DFT results

La3PtGa10 (No. 47) by r²SCAN -> interband ε2 (0.5 eV) 38, interband ε2 (0.75 eV) 37, interband ε2 (1 eV) 31, interband ε2 (1.25 eV) 33, interband ε2 (1.5 eV) 29, interband ε2 (2 eV) 22
Sc3Fe7B2 (No. 166) by r²SCAN -> interband ε2 (3 eV) 14, interband ε2 (5 eV) 8.6
Pd5AlSi (No. 123) by r²SCAN -> interband ε2 (3 eV) 10, interband ε2 (5 eV) 4.8
Zr3Rh4Sn (Pm) by r²SCAN -> interband ε2 (0.5 eV) 107, interband ε2 (0.75 eV) 54, interband ε2 (1 eV) 32, interband ε2 (1.25 eV) 26, interband ε2 (1.5 eV) 21, interband ε2 (2 eV) 20